Calculated properties

compound; space group; system; theory; remark; result
gas-phase reaction TaF4(OiPr) → TaF4 + OiPr; -; -; a collision-limit estimate on ωB97M-V//PBE0-D3(BJ); not checked against measurements; "log10 of an upper bound on the high-pressure rate constant in s⁻¹ (200 °C) -30.6; log10 of an upper bound on the high-pressure rate constant in s⁻¹ (300 °C) -21.9; log10 of an upper bound on the high-pressure rate constant in s⁻¹ (400 °C) -15.8"
cubic gallium(III) phosphide; -; Fe_Ga defect; HSE06; this method missed its lab check on levels; "zero phonon line (electron capture at charge 0) 1.58 eV; relaxation energy (electron capture at charge 0) 0.11 eV; emission peak if radiative (electron capture at charge 0) 1.46 eV; emission width at 300 K (electron capture at charge 0) 0.18 eV"
Dy-doped polar orthorhombic Hf0.5Zr0.5O2 (Pca2₁) with Dy on 12.5% of cation sites and charge-compensating vacancies on 3.12% of O sites; -; stress-free, one quasi-random Hf14Zr14Dy4O62 cell; HSE06; not checked against measurements; "lattice constant a 5.269 Å; lattice constant b 5.088 Å; lattice constant c 5.137 Å"
isolated neutral Br–Te atom pair; -; lowest electronic state found, head-on collision, by centre-of-mass energy; scalar-relativistic r²SCAN; not checked against measurements; "distance of closest approach (at 1000 eV) 0.681 Å; distance of closest approach (at 3000 eV) 0.4785 Å"
B1 magnesia; -; P_O defect, charge +1, spin 1, about D3d symmetry, nucleus: P with 6 Mg at 2.35 Å, part of the defect and with the most spin; HSE06; the isotropic part lacks core polarization; "isotropic ³¹P hyperfine coupling a -4.33 MHz; axial ³¹P hyperfine coupling b (A∥ = a + 2b) -133 MHz"
substitutional N at the O site in a-InGaZnO with In:Ga:Zn = 1:4:1; -; mean over sites; r²SCAN; "a learned potential made the glass; not checked against measurements, and a related check on crystals missed"; transition level above valence band (+1/-1) 0.92 eV
CH3CH2OH adsorbed on Br-precovered Mo(110) with 5.3 Br atoms per nm²; -; 1.12 nm² cell; rev-vdW-DF2; the layer rearranges into a higher form than its reference, and a lower one may exist; "shortest bond from adsorbate O to surface Mo 2.22 Å; C-H bond length within the adsorbate 1.10 Å; C-C bond length within the adsorbate 1.51 Å; C-O bond length within the adsorbate 1.46 Å; O-H bond length within the adsorbate 0.98 Å"
lone tantalum adatom on suspended monolayer 1H-WSe2 with a tungsten monovacancy; -; -; r²SCAN+rVV10; this method missed its lab check; "binding energy (at its deepest site, against the free atom, positive if bound) 14.54 eV; energy relative to bulk Ta (at its deepest site) -6.23 eV; energy relative to an adatom on the pristine sheet (at its deepest site) -12.55 eV"
wurtzite GaN co-doped with Mg (8.33% of cation sites) and Si (8.33% of cation sites); -; (0001) film at 0% biaxial strain, one quasi-random Ga40Mg4Si4N48 cell; PBEsol; not checked against measurements; "lattice constant a 3.176 Å; lattice constant c 5.172 Å"
the reaction TiCl4(g) + 8 SiHCl3(g) → TiSi2(s) + 4 SiCl4(g) + 2 SiCl2(g) + 8 HCl(g); -; -; optB88-vdW//rev-vdW-DF2; this method missed its lab check, putting depositions too far uphill; "electronic reaction energy 9.81 eV; reaction free energy with each gas at 1 bar (200 °C) 6.65 eV; reaction free energy with each gas at 1 bar (300 °C) 6.04 eV; reaction free energy with each gas at 1 bar (400 °C) 5.44 eV"
a-Ga2O3; -; "H atom (of a hydroxyl; nearest O at 1.006 and 1.57 Å; its O has Ga at 1.84 Å (which has 4 O), Ga at 1.87 Å (5 O)) at interstitial H (charge +1; as a hydroxyl; nearest metals Ga at 2.3 Å, Ga at 2.4 Å, Ga at 2.4 Å, Ga at 2.8 Å and Ga at 3.0 Å)"; LAK on r²SCAN geometries; "such values missed their lab check, which had only other elements; a learned potential made the glass"; "quadrupole coupling C_Q of ²H 0.174 MHz; field-gradient asymmetry η 0.12"
sapphire (aluminium oxide); -; Ag_i defect; HSE06; -; distance from the Ag atom to its nearest neighbour, O (charge -1) 2.20 Å
CF2 on an a-InGaZnO4 surface with an OH density of 6.9 nm⁻²; -; coverage 0.86 per nm², intact; ωB97M-V//r²SCAN+rVV10; "not checked against measurements; one small patch, and a learned potential made the glass; the surface is metastable, as it has a lower form; a bond of the surface opens"; adsorption energy (negative if bound) -2.38 eV
4H-silicon carbide; P63mc; Re_Si defect, on the quasi-cubic site of Si, net spin 1 μB at charge +2 and 2 μB at charge +1; r²SCAN; "one charge would lose its carrier to a band; this method missed its lab check"; "transition level above valence band (+2/+1) -0.05 eV; transition level below conduction band (+2/+1) 2.65 eV"
Cu2O(100) with 5.6 bridging OH per nm² (a model of copper's native oxide); -; "reaction Ru(tmm)(CO)3 → Ru(tmm)(CO)2* + CO (Ru(tmm)(CO)3 = tricarbonyl(trimethylenemethane)ruthenium) at a full inhibitor layer of 3-hexyne (bound by hexyne + H* → C6H11*; 2.8 per nm²), 1.43 nm² cell"; r²SCAN+rVV10; not checked against measurements; reaction energy (from the separated reactants to the adsorbed products) 2.00 eV
loss of one H atom from adsorbed CH3C(CH3)NC to the Ni/Si-terminated NiSi(111) surface, leaving CH3C(CH2)NC* and H*; -; -; r²SCAN+rVV10//rev-vdW-DF2; the same calculation in rev-vdW-DF2 missed its lab check; activation barrier from the adsorbed reactant 1.54 eV
CaCu2Ge2; I4/mmm; -; RPBE; not checked against measurements; "electron-phonon coupling constant λ 0.331; transport electron-phonon coupling constant λ_tr (along a) 0.333; transport electron-phonon coupling constant λ_tr (along c) 0.313; logarithmic average phonon energy ω_log 12.8 meV"
amorphous indium gallium zinc oxide with an atomic ratio of In:Ga:Zn = 2:1:1; -; "O atom (bonded to 2 Ga and 1 Zn; 2.96 Å from the defect) at an O vacancy holding two H (charge +2; as one H on metal and a hydroxyl; the missing O was bonded to 2 Ga and 1 Zn; nearest metals Ga at 1.8 Å, Ga at 1.9 Å, Zn at 2.1 Å, Ga at 2.5 Å and Ga at 3.7 Å)"; LAK on r²SCAN geometries; "such values missed their lab check; a learned potential made the glass"; quadrupole coupling C_Q of ¹⁷O 4.47 MHz
gas-phase reaction e + ZnCl2(PH3) → PH3⁺ + ZnCl2 + 2e; -; -; r²SCAN-D4//ωB97X-D3(BJ); not checked against measurements; thermochemical threshold energy at 0 K 10.14 eV
cubic yttrium(III) oxide; Ia-3; F_O defect; DD-RSH-CAM; "a lower state may be missing; the carriers may be the host's own; a charge may not be stable; a further charge may be stable; this method missed its lab check"; lowest stable charge -1 e
monoclinic hafnium dioxide; -; (F_O + V_O) complex, charge -2, spin 1/2, on the O site with 4 Hf at a mean 2.20 Å and the O site with 3 Hf at a mean 2.08 Å, about C1 symmetry, nucleus: Hf with 7 O at 2.06 to 2.23 Å, 3.95 Å from the atom with the most spin; PBEsol on HSE06 geometries; -; net spin on the atom (in its Voronoi cell) 0.028 electrons
LiPt3B; P-62m; r2SCAN structure; HSE06; -; mean Fermi velocity 8.63 ×10⁵ m/s
gas-phase dissociative electron attachment e⁻ + MoO2Me → Mo(O)Me⁻ + O; -; -; PBE0-D3(BJ)//ωB97X-D3(BJ); "not checked against measurements; a ground state's spin is unsure"; thermochemical threshold energy at 0 K 5.45 eV
gaseous SiHEt3; -; name: triethylsilane; ωB97M-V//ωB97X-D3(BJ); not checked against measurements; "vertical ionization energy 9.89 eV; adiabatic ionization energy 8.91 eV"
yttrium-doped tetragonal ZrO2 (P42/nmc) with a dopant cation fraction of 6.25%, compensating oxygen vacancies at a site fraction of 1.56% and the dopants filling neighboring cation planes one by one along the polar phase's c direction; -; stress-free, Zr30Y2O63 cell; r²SCAN+rVV10; not checked against measurements; calculated band gap (counting any defect levels) 4.45 eV
adlayer of tmm on Ru(0001); -; 1.02 nm² cell, tmm: trimethylenemethane; r²SCAN+rVV10//rev-vdW-DF2; "a forced packing, past saturation; lies above a mixture of thinner and denser layers in rev-vdW-DF2"; mean formation energy per adsorbate (4.9 per nm², against CH4(g) and H2(g)) 4.06 eV
disilicon dinitride oxide; Cmc21; (V_O + H_i) complex, charge -2, spin 1/2, about C1 symmetry, nucleus: N with 3 Si at 1.68 to 1.89 Å, 1.89 Å from the atom with the most spin; DD-PBE0 on HSE06 geometries; -; "isotropic ¹⁴N hyperfine coupling a 25.2 MHz; axial ¹⁴N hyperfine coupling b (A∥ = a + 2b) 1.88 MHz; quadrupole coupling eQVzz/h of ¹⁴N -2.04 MHz; net spin on the atom (in its Voronoi cell) 0.050 electrons"
adsorbed Si(CH3)3(OC(CH3)(CHC(CH3)(O))) species on the (111) facet of Ni; -; -; rev-vdW-DF2; this method missed its lab check on binding energies; "harmonic free energy of adsorption at 10 Pa (200 °C) -0.32 eV; harmonic free energy of adsorption at 10 Pa (300 °C) 0.03 eV; harmonic free energy of adsorption at 10 Pa (400 °C) 0.36 eV"
intermediate in the aqueous cleavage of the Si-F bond of Si(OSiH3)2(OH)-F (a cluster model of fluorinated SiO2) by OH⁻; -; "3 further explicit waters, etchant at 1 mol/L, associative path; at this point: adduct"; ωB97M-V/SMD//B3LYP-D4; -; "Si-F Wiberg bond order (bond to the leaving group) 0.46; intrinsic atomic orbital charge on the central Si 1.90 e; intrinsic atomic orbital charge on the leaving F -0.65 e"
β-Si3N4(0001) with 6.0 NH2 and 6.0 NH per nm²; -; reaction N-H* + SiH3(NiPr2) → N-SiH2(NiPr2)* + H2 (first ligand exchange), 1.50 nm² cell; HSE06-D3(BJ)//r²SCAN+rVV10 with a CCSD(T) cluster correction; "r2SCAN+rVV10 missed its lab check on barriers; a higher saddle may lie on the way"; "activation barrier (from the adsorbed state) 1.61 eV; transition-state energy (relative to the separated reactants) 1.01 eV; reverse barrier (from the adsorbed products) 2.17 eV; overall barrier (largest rise from any state to a later one, desorption included) 1.61 eV"
gaseous InMeF(dmp); -; name: (3-dimethylaminopropyl)fluoro(methyl)indium; binary-encounter-Bethe (BEB) theory on Hartree-Fock orbitals with an ωB97M-V threshold; not checked against measurements; "total electron-impact ionization cross section at 70 eV 22.0 Å²; total electron-impact ionization cross section at 100 eV 21.9 Å²; total electron-impact ionization cross section at 200 eV 18.1 Å²; total electron-impact ionization cross section at 500 eV 11.0 Å²; total electron-impact ionization cross section at 1000 eV 6.76 Å²"
initially bare diamond(100), with symmetric dimers (2×1), after adsorbing 11.9 F per nm²; -; reaction HF(g) → F(surface) + 1/2 H2(g), 1.01 nm² cell; RPBE//r²SCAN+rVV10; "r2SCAN+rVV10 missed its lab check on metals; r2SCAN+rVV10's magnetism here may be an artefact"; mean reaction energy (from zero up to this coverage) -0.63 eV